Computed values

compound; symmetry; system; functional; result
BaAu2GeSe2S2; C2; temp. 300 K; r2SCAN+rVV10; "percentage ratio of third-order to harmonic forces under classical thermal sampling 21; % of heat-carrying phonon scattering from 4ph processes 13; percent of lattice heat conduction due to interband phonon tunneling 5"
tetragonal FeCr2O4; -; temp. 600 K; r2SCAN+U; "percentage ratio of third-order to harmonic forces under classical thermal sampling 21; % of heat-carrying phonon scattering from 4ph processes 16; percent of lattice heat conduction due to interband phonon tunneling 8"
Ga8As7N; F-43m; temp. 600 K; r2SCAN; "percentage ratio of third-order to harmonic forces under classical thermal sampling 23; % of heat-carrying phonon scattering from 4ph processes 16; percent of lattice heat conduction due to interband phonon tunneling 5"
La3YO6; R-3; temp. 300 K; r2SCAN; "percentage ratio of third-order to harmonic forces under classical thermal sampling 14; % of heat-carrying phonon scattering from 4ph processes 3; percent of lattice heat conduction due to interband phonon tunneling 6"
Li2CaGeO4; I-42m; temp. 300 K; r2SCAN; "percentage ratio of third-order to harmonic forces under classical thermal sampling 16; % of heat-carrying phonon scattering from 4ph processes 13; percent of lattice heat conduction due to interband phonon tunneling 5"
wurtzite-stannite Cu2ZnGeS4; Pmn21; temp. 600 K; r2SCAN; "percentage ratio of third-order to harmonic forces under classical thermal sampling 30; % of heat-carrying phonon scattering from 4ph processes 23; percent of lattice heat conduction due to interband phonon tunneling 6"
YZn3N3; P63/mmc; temp. 600 K; r2SCAN; "percentage ratio of third-order to harmonic forces under classical thermal sampling 24; % of heat-carrying phonon scattering from 4ph processes 16; percent of lattice heat conduction due to interband phonon tunneling 14"
beta-OsP4; P-1; temp. 600 K; r2SCAN; "percentage ratio of third-order to harmonic forces under classical thermal sampling 15; % of heat-carrying phonon scattering from 4ph processes 3; percent of lattice heat conduction due to interband phonon tunneling 1"
YIn(PO4)2; I-4m2; at 300 K; r2SCAN; "percentage ratio of third-order to harmonic forces under classical thermal sampling 12; % of heat-carrying phonon scattering from 4ph processes 8; percent of lattice heat conduction due to interband phonon tunneling 4"
ordered InAs0.875P0.125; F-43m; temp. 300 K; r2SCAN+rVV10; "percentage ratio of third-order to harmonic forces under classical thermal sampling 18; % of heat-carrying phonon scattering from 4ph processes 28"
Gd5As2O10I; C2/m; temp. 300 K; r2SCAN; "percentage ratio of third-order to harmonic forces under classical thermal sampling 15; % of heat-carrying phonon scattering from 4ph processes 9; percent of lattice heat conduction due to interband phonon tunneling 15"
CdBeS2; I-42d; temp. 600 K; r2SCAN; "percentage ratio of third-order to harmonic forces under classical thermal sampling 27; % of heat-carrying phonon scattering from 4ph processes 15; percent of lattice heat conduction due to interband phonon tunneling 5"
Zn3BeS4; P-43m; temp. 300 K; r2SCAN; "percentage ratio of third-order to harmonic forces under classical thermal sampling 18; % of heat-carrying phonon scattering from 4ph processes 10; percent of lattice heat conduction due to interband phonon tunneling 1"
GeP; R-3m; at 600 K; r2SCAN+rVV10; "percentage ratio of third-order to harmonic forces under classical thermal sampling 21; % of heat-carrying phonon scattering from 4ph processes 17; percent of lattice heat conduction due to interband phonon tunneling 0.00"
Y4TiSi2O9F6; Cmcm; temp. 300 K; r2SCAN; "percentage ratio of third-order to harmonic forces under classical thermal sampling 14; % of heat-carrying phonon scattering from 4ph processes 6; percent of lattice heat conduction due to interband phonon tunneling 14"
CaFe2Si4O12; C2; temp. 600 K; r2SCAN+U; "percentage ratio of third-order to harmonic forces under classical thermal sampling 19; % of heat-carrying phonon scattering from 4ph processes 13; percent of lattice heat conduction due to interband phonon tunneling 25"